Calculated properties

crystal, symmetry, case, theory, remark, result
180° ferroelectric domain wall lying in the (21-30) plane of wurtzite ZnO, -, "an IDB* with a kink every 2½ cells, whose step moves those kinks, at -3% biaxial strain across the polar axis", r2SCAN+rVV10, not checked against measurements, wall energy 254.9 mJ/m²; barrier for the whole wall to move one step 133.5 mJ/m²; field that removes the barrier for the whole wall to move at 0 K 23 MV/cm; change in polarization across the wall 198.0 μC/cm²
a-InGaZnO4 cooled at a rate of 270 × 10¹² K/s, -, "H atom (neighbours Zn at 1.66 Å (which has 4 O), In at 1.93 Å (5 O); nearest O at 2.39 and 2.48 Å) at an O vacancy holding one H (charge -1; as H on metal; the missing O was bonded to 1 In, 1 Ga and 1 Zn; nearest metals Zn at 1.6 Å, In at 2.0 Å, Ga at 2.5 Å, Zn at 3.1 Å and Zn at 3.5 Å)", LAK on r2SCAN geometries, "such values missed their lab check, which had only other elements; a learned potential made the glass; it may ionize in a larger cell; metals trap two of the electrons, and in HSE06 such forms are almost never as stable as charge +1; includes a lasting rearrangement of the glass", quadrupole coupling C_Q of ²H -0.040 MHz; field-gradient asymmetry η 0.59
"slab model of the monoclinic HfO2 (001) surface (P21/c, free-standing, 2 cation layers)", -, with 2 H2O taken up on each face per 26 Å² cell, one-shot HSE06 on r2SCAN+rVV10 orbitals and geometries, not checked against measurements; sensitive to the arrangement of H; the k-mesh can miss a band edge, ionisation energy (mean of both faces) 7.23 eV; electron affinity (mean of both faces) 1.06 eV; calculated band gap (counting any surface states) 6.17 eV
bare W(100) surface, -, "one impact of a neutral 15 eV He atom, incident along the normal, on a line that passes 1.86 Å from W at the top and 1.99 Å from W at the top, slab at 0 K, depths below the host's highest atom, negative above it", r2SCAN molecular dynamics, "one trajectory, not a mean", gain in potential energy (at 17.4 fs) 8.33 eV; gain in potential energy (at 20.8 fs) 8.33 eV; gain in potential energy (at 22.8 fs) 14.08 eV; gain in potential energy (at 30.5 fs) 9.26 eV; gain in potential energy (at 41.7 fs) 3.18 eV; gain in potential energy (at 50.5 fs) 2.05 eV
"dissociative electron ionisation of an isolated RuF(OH) molecule into RuF⁺, neutral OH and 2 outgoing electrons", -, -, B2GP-PLYP-D3(BJ)//ωB97X-D3(BJ), not checked against measurements, thermochemical threshold energy at 0 K 12.32 eV
copper at the coincidence-lattice interface of ruthenium (0001) with the titanium-terminated (111) face of TiN, -, "one solute atom per 1.01 nm², matched at 16:13 surface cells, rotated by 13.9°, TiN strained by 0.3% and 0.3%", PBEsol, "the same calculation in r2SCAN missed its lab check; an idealized interface, with no sites tried inside the TiN; the conductor would break within itself first", Rice-Wang change in the work of separation per solute atom (negative if embrittling) (solute on the TiN fracture surface) -0.09 eV
Mo (single atom) / free-standing 1L h-BN with one V_N, -, at the transition state for passing through, r2SCAN+rVV10, -, height above the sheet's mid-plane 0.64 Å; Bader charge of Mo 0.84 e; Hirshfeld moment of Mo 1.19 μB; net spin moment 1 μB; shortest Mo-B distance 1.92 Å; shortest Mo-N distance 1.97 Å
"CH2CHCHCH2(ads) on Si-terminated TiSi2(111), C54 phase", -, -, detailed balance with unit sticking on r2SCAN+rVV10//rev-vdW-DF2, the same calculation in rev-vdW-DF2 missed its lab check on binding energies, log10 of the desorption rate constant in s⁻¹ (200 °C) 4.2; log10 of the desorption rate constant in s⁻¹ (300 °C) 6.6; log10 of the desorption rate constant in s⁻¹ (400 °C) 8.2
Sn_P in single-layer phosphorene without substrate, -, -, r2SCAN+rVV10, depends on the cell's size; not checked against measurements, formation energy when neutral (from α-Sn and black P) 1.00 eV; formation energy when neutral (with P from the monolayer itself and the rest from the elements) 1.09 eV
gas-phase dissociation AlF3(OMe2) → AlF3 + Me2O, -, -, PBE0-D3(BJ)//ωB97X-D3(BJ), not checked against measurements, bond dissociation energy at 0 K 1.47 eV
"In-Ga-Zn oxide (amorphous, 1:1:4 metal atomic ratio)", -, "Zn atom (bonded to 4 O; 2.40 Å from the defect) at interstitial H (charge +1; as a hydroxyl; nearest metals Zn at 2.3 Å, Zn at 2.4 Å, Zn at 2.4 Å, In at 2.5 Å and Zn at 2.6 Å)", LAK on r2SCAN geometries, such values missed their lab check; a learned potential made the glass; includes a lasting rearrangement of the glass, quadrupole coupling C_Q of ⁶⁷Zn 21.4 MHz
gas-phase electron-impact dissociative ionization Fe(O2CH)2 + e⁻ → O2CH⁺ (rearranged) + Fe(O2CH) + 2e⁻, -, -, r2SCAN-D4//ωB97X-D3(BJ), not checked against measurements; a ground state's spin is unsure, thermochemical threshold energy at 0 K 12.42 eV
the reaction CH3CHCH2* + O* → CH2CHCH2* + OH* on Cu(111), -, -, optB88-vdW//rev-vdW-DF2, not checked against measurements, reaction energy (each species adsorbed separately) -0.18 eV
niobium subnitride, P-31m, "vacancy-assisted Ni migration, on Nb's site, paired with a vacancy of Nb", r2SCAN, this method missed its lab check, activation energy of diffusion at a fixed vacancy concentration 2.55 eV
bare Mo(110), -, "N atom (in C8H24N4Ta; bonded to 2 C and Ta) of the adsorbed product of the step Ta(NMe2)5 → Ta(NMe2)4* + NMe2*, coverage 0.89 per nm²", r2SCAN ΔSCF on r2SCAN+rVV10 geometries, "its lab check passed, but had no case like this; the product may have lower forms; the hole is probably overscreened in this small cell; a charge-transfer final state, so the main line may lie higher", "core-level N 1s binding energy (from the Fermi level, calibrated to one measured line) 398.62 eV"
interstitial oxygen in amorphous indium zinc oxide (In:Zn = 2:1), -, "at a site where it rests at charge 0 as a peroxide ion, with O bonded to Zn at 2.08 Å, In at 2.18 Å, In at 2.44 Å, and O bonded to In at 2.26 Å, In at 2.27 Å, Fermi level at the conduction band minimum, against ½O2", r2SCAN, "a learned potential made the glass; not checked against measurements, and a related check on crystals missed; one site in one model; includes a lasting rearrangement of the glass", formation energy (charge -2) -0.37 eV
"H2Se/Ir(111), clean surface", -, "coverage 0.98 per nm², intact", vdW-DF2, "the same calculation in r2SCAN+rVV10 missed its lab check; at best metastable, as a reacted form is lower in r2SCAN+rVV10", adsorption energy (negative if bound) -0.73 eV
"Si(100)-(2×1):H,NH2 (one of each per dimer, NH2 at the same end of every dimer in a row)", -, "band of the bend of NH bonded to Mo and Si (the lower in wavenumber of 2 such; one mode per cell) at the reacting site after the step N-H* + MoO2Cl2 → N-MoO2Cl* + HCl, 1.2 nm² cell", rev-vdW-DF2, the product may have lower forms, harmonic wavenumber 746 cm-1
germanium, Fd-3m, "ordered alloy formed by replacing 1 out of every 8 Ge atoms with Sn, neutral Ge7Sn cell of symmetry P-43m, in tension along [111], other stresses relaxed", PBEsol, not checked against measurements; earlier instabilities weren't tested, ideal tensile strength (first peak of the true stress) 12.0 GPa; engineering tensile strain at the peak stress 17.5 %; change in the ideal tensile strength from the pure host's -12.0 %
gas-phase dissociative ionization e⁻ + SnH(OMe)3 → Sn(OMe)3⁺ + H + 2 e⁻, -, -, PBE0-D3(BJ)//ωB97X-D3(BJ), not checked against measurements, thermochemical threshold energy at 0 K 10.45 eV
CH3C(C)C(C)CH3* + O* → CH3C(C)C(C)CH2* + OH* on Ru(0001), -, -, harmonic transition-state theory on rev-vdW-DF2, this method missed its lab check on barriers, "log10 of the forward rate constant in s⁻¹ (200 °C, per site at unit coverages) -2.0; log10 of the forward rate constant in s⁻¹ (300 °C, per site at unit coverages) 0.6; log10 of the forward rate constant in s⁻¹ (400 °C, per site at unit coverages) 2.4; log10 of the backward rate constant in s⁻¹ (300 °C, per site at unit coverages) 6.0"
Si substituting for Co at the coincidence interface of B20 CoSi(001) with Ta-terminated WC-type TaN(0001), -, "one antisite atom per 1.54 nm², matched at 8:21 surface cells, rotated by 0°, TaN strained by -0.5% and -1.5%", r2SCAN, "this method missed its lab check; an idealized interface, with no sites tried inside the TaN; the host has moments that may be an artifact; the interface was relaxed in a higher electronic state; the conductor would break within itself first", Rice-Wang change in the work of separation per antisite atom (negative if embrittling) (antisite atom on the TaN fracture surface) -0.82 eV; change in the work of separation per area (antisite atom on the TaN fracture surface) -0.09 J/m²
wurtzite AlN containing 16.7 at.% gadolinium relative to total cations, -, "(0001) film at +1% biaxial strain, one quasi-random Al40Gd8N48 cell, lowest unconstrained path found for polarization reversal in 48 formula units", r2SCAN+rVV10, not checked against measurements, switching barrier 62.2 meV per formula unit
amorphous In-Zn mixed oxide with a molar In-to-Zn ratio of 1:3, -, metal with a share of the trapped electrons at an O vacancy holding one H (charge -1; with two electrons trapped on metals), HSE06 on r2SCAN geometries, "such values missed their lab check, which had only other elements; a learned potential made the glass; most sites may ionize in a larger cell; some sites include a lasting rearrangement of the glass; most sites are probably less stable than at charge +1", size of the quadrupole coupling C_Q of ¹¹⁵In (mean over 5 sites where that is In) 213 MHz; size of the quadrupole coupling C_Q of ¹¹⁵In (lowest of 5 sites where that is In) 176 MHz; size of the quadrupole coupling C_Q of ¹¹⁵In (highest of 5 sites where that is In) 275 MHz; scatter (1σ) of the size of the quadrupole coupling C_Q of ¹¹⁵In (over 5 sites where that is In) 40 MHz
HF(aq) + Zn(OH)(OIn(OH)2(H2O))(H2O)2(aq) → InF(OH)2(H2O)(aq) + Zn(OH)2(H2O)2(aq), -, "undissociated molecules at 1 mol/L in pure water, no explicit solvent", LC-ωPBE-D3(BJ)/SMD//B3LYP-D4, checked against only a few measurements; the continuum hydrates HF too weakly, Gibbs energy of reaction at 25 °C 17.4 kJ/mol
amorphous In-Ga mixed oxide with a molar In-to-Ga ratio of 3:1, -, "In atom (with a share of the trapped electrons; neighbours O at 2.07, 2.22, 2.23 and 2.34 Å; H at 1.70 Å; nearest metal Ga at 2.88 Å; 1.7 Å from the defect) at an O vacancy holding one H (charge -1; as H on metal; the missing O was bonded to 4 In; nearest metals Ga at 1.6 Å, In at 2.2 Å, In at 2.3 Å, In at 2.6 Å and In at 3.7 Å)", r2SCAN, "not checked against measurements; a learned potential made the glass; it may ionize in a larger cell; metals trap two of the electrons, and in HSE06 such forms are almost never as stable as charge +1; without the cell's charged background, about 0.2 eV higher per unit of positive charge; with the core hole its sign may differ", initial-state In 1s binding-energy shift (relative to its element's mean in the defect-free film) 0.68 eV; initial-state In 1s binding-energy shift (relative to the same atom without the defect) 0.54 eV
nitrogen vacancy near the interface of (1-100)-oriented GaN with SiO2, -, "0.6 Å into the GaN from interface 2, at a site bonded to 3 Ga + 1 Si", HISS, one site in one model; the defect moves or rebonds away from this site; the same calculation in HSE06 missed its lab check, effective correlation energy U (charge 0) 0.02 eV
beta-trisilicon tetranitride, -, "pair made of a N vacancy and antisite Si on the N sublattice, charge -1, spin 1/2, on the N site with 3 Si at a mean 1.74 Å and the N site with 3 Si at a mean 1.74 Å, about C1 symmetry, nucleus: N with 3 Si at 1.72 to 1.77 Å, 1.77 Å from the atom with the most spin", PBEsol on HSE06 geometries, this charge is never the stable one, isotropic ¹⁴N hyperfine coupling a 15.3 MHz; axial ¹⁴N hyperfine coupling b (A∥ = a + 2b) 3.13 MHz; quadrupole coupling eQVzz/h of ¹⁴N -2.00 MHz; net spin on the atom (in its Voronoi cell) 0.067 electrons
"In-Ga-Zn oxide (amorphous, 1:2:1 metal atomic ratio)", -, "O atom (bonded to 1 Ga and 2 Zn at 1.83 to 2.00 Å), defect-free, quenched sample 4", HSE06 on r2SCAN geometries, such values missed their lab check; a learned potential made the glass, quadrupole coupling C_Q of ¹⁷O 4.19 MHz
the gas-phase dissociative electron attachment e⁻ + LaO(OH) → La(OH)⁻ + O, -, -, CCSD(T)//ωB97X-D3(BJ), not checked against measurements, thermochemical threshold energy at 0 K 6.67 eV
"t-ZrO2 (101) slab in vacuum (P42/nmc, 6 cation layers)", -, "indexed on a 3.6 × 3.6 × 5.2 Å cell, bare, doped with 1 Si for Zr per 45 Å² cell, dopants in the second cation layer", r2SCAN+rVV10, not checked against measurements; the k-mesh can miss a band edge, ionisation energy (face near the dopants) 7.27 eV; ionisation energy (far face) 7.15 eV; electron affinity (face near the dopants) 2.99 eV; electron affinity (far face) 2.87 eV; calculated band gap (counting any surface states) 4.28 eV
the gas-phase dissociation AlH(NMe3) → AlH + NMe3, -, -, r2SCAN-D4//ωB97X-D3(BJ), not checked against measurements, bond dissociation energy at 0 K 0.79 eV